Q: What does a collision-limit estimate on ωB97M-V//PBE0-D3(BJ) give for the gas-phase reaction Pt(MeCp)2 → Pt(MeCp) + MeCp (remark: not checked against measurements)?
A: The log10 of an upper bound on the high-pressure rate constant in s⁻¹ at 200 °C is -14.9, the log10 of an upper bound on the high-pressure rate constant in s⁻¹ at 300 °C is -8.6 and the log10 of an upper bound on the high-pressure rate constant in s⁻¹ at 400 °C is -4.1.

Q: What does r²SCAN+rVV10 give for an inhibitor layer of butylphosphonic acid (bound by BuPO3H2 → PC4H10O3* + H*) on AlN(0001) with 75% of the surface Al atoms bearing NH₂ and 25% bearing NH₃ (1.00 nm² cell) (remark: this method missed its lab check on layers' densities and losses; the polar slab has an unscreened field; this layer may not form)?
A: The maximum coverage before sites run out or added molecules gain over 0.5 eV less than the first is 4.0 molecules per nm².